Simulation summary

HSE predicts that TlTi2F7 (Cmmm) has a calculated min. direct gap of 3.16 eV and a calculated band gap in the presence of spin-orbit coupling of 3.16 eV.
HSE gives Na2ZnAsH (P2_1/m) a calculated min. direct gap of 2.10 eV and a calculated band gap in the presence of spin-orbit coupling of 1.97 eV.
HSE gives Na2ZnHf2Se6 (C2/m) a calculated min. direct gap of 2.20 eV, a calculated band gap in the presence of spin-orbit coupling of 1.59 eV and a calculated lowest direct bandgap including spin-orbit interaction of 2.18 eV.
r²SCAN gives SrBi2OsO8 (Cmmm) a calculated min. direct gap of 0.36 eV and a calculated band gap in the presence of spin-orbit coupling of 0.11 eV.
r2SCAN+rVV10 gives Ca5GeSe6 (C2/m) a calculated min. direct gap of 2.78 eV.
HSE gives CsNa2LaCl6 (R3) a calculated min. direct gap of 6.60 eV, a calculated band gap in the presence of spin-orbit coupling of 6.52 eV and a calculated lowest direct bandgap including spin-orbit interaction of 6.55 eV.
HSE gives SrCaCrF7 (Pnma) a calculated min. direct gap of 5.94 eV.
HSE predicts that C14H10N2O9Zn (C2/c) has a calculated min. direct gap of 4.37 eV and a calculated band gap in the presence of spin-orbit coupling of 4.37 eV.